Simulation summary

compound  space group  system  theory  remark  result
cubic Dy2O3  -  substitutional Mo impurity at the Dy site, lattice site of multiplicity 8 and Wyckoff letter a, bonded to 6 O, bond lengths averaging 2.28 Å  r2SCAN with HSE06 band edges  such peaks were too low in GaN  peak photon energy emitted if hole capture by the +1 charge state is radiative 1.89 eV
ordered In0.125Al0.875N  Cm  substitutional C impurity at the N site, alloy with ordered site occupancy, 2a crystallographic site with 4 adjacent aluminum atoms, 1.92 Å away on average  r2SCAN with HSE06 band edges  such peaks were too low in GaN; this method missed its lab check on levels  PL peak position for radiative electron capture by the 0 charge state 2.00 eV
sinoite (Si2ON2)  -  B at an interstitial site  r2SCAN with HSE06 band edges  a lower state may be missing; such peaks were too low in GaN  peak photon energy emitted if hole capture by the -1 charge state is radiative 2.57 eV
C  Fd-3m  Fe at an interstitial site  r2SCAN with HSE06 band edges  a lower state may be missing; such peaks were too low in GaN  peak photon energy emitted if hole capture by the -1 charge state is radiative 3.40 eV
wurtzite CdSe  -  substitutional Sn impurity at the Se site  r2SCAN+rVV10 with HSE06 band edges  such peaks were too low in GaN  peak photon energy emitted if hole capture by the 0 charge state is radiative 0.62 eV
YAG (Y3Al5O12)  Ia-3d  substitutional As impurity at the O site  r2SCAN with HSE06 band edges  such peaks were too low in GaN; this method missed its lab check on levels  peak photon energy emitted if hole capture by the -1 charge state is radiative 3.02 eV
HfZrO4  P-1  interstitial Mg, an ordered alloy  r2SCAN with HSE06 band edges  the carriers may be the host's own; a lower state may be missing; such peaks were too low in GaN  peak photon energy emitted if hole capture by the +1 charge state is radiative 3.64 eV
α-GeTe  R3m  interstitial Mn  r2SCAN+rVV10 with HSE06 band edges  a lower state may be missing; such peaks were too low in GaN; this method missed its lab check on levels  PL peak position for radiative electron capture by the +2 charge state 0.24 eV
ZnTe  -  Cr at an interstitial site  r2SCAN+rVV10 with HSE06 band edges  a lower state may be missing; the guest may have taken a host atom's site; such peaks were too low in GaN  peak photon energy emitted if hole capture by the 0 charge state is radiative 0.61 eV
ScAl7N8  Cm  Cr on Al's site, an ordered alloy, on the 2a site with 4 N neighbours at a mean 1.91 Å  r2SCAN with HSE06 band edges  such peaks were too low in GaN; this method missed its lab check on levels  peak photon energy emitted if hole capture by the 0 charge state is radiative 2.03 eV
monoclinic ZrO2  P21/c  F on O's site, on the 4e site with 3 Zr + 1 O neighbours at a mean 2.21 Å  r2SCAN with HSE06 band edges + a polaron self-interaction correction  such peaks were too low in GaN; this method missed its lab check on levels  peak photon energy emitted if hole capture by the 0 charge state is radiative 4.10 eV
YAl3N4  Cm  substitutional Ru impurity at the Al site, alloy with ordered site occupancy, 2a crystallographic site with 4 adjacent nitrogen atoms, 1.95 Å away on average  r2SCAN with HSE06 band edges  such peaks were too low in GaN  peak photon energy emitted if hole capture by the 0 charge state is radiative 1.32 eV
cuprite (Cu2O)  -  substitutional Mn impurity at the Cu site  r2SCAN with HSE06 band edges  such peaks were too low in GaN; this method missed its lab check on levels  peak photon energy emitted if hole capture by the 0 charge state is radiative 1.32 eV
α-GeSe  Pnma  Ru on Ge's site  r2SCAN+rVV10 with HSE06 band edges  a charge may not be stable; such peaks were too low in GaN  peak photon energy emitted if hole capture by the -1 charge state is radiative 0.50 eV
zincblende SiC  -  substitutional K impurity at the C site  r2SCAN with HSE06 band edges  an unsure finite-size correction; such peaks were too low in GaN  peak photon energy emitted if hole capture by the +2 charge state is radiative 1.08 eV
rhombohedral AlF3  -  Zn at an interstitial site  r2SCAN with HSE06 band edges  a lower state may be missing; an unsure finite-size correction; such peaks were too low in GaN  peak photon energy emitted if hole capture by the +1 charge state is radiative 4.38 eV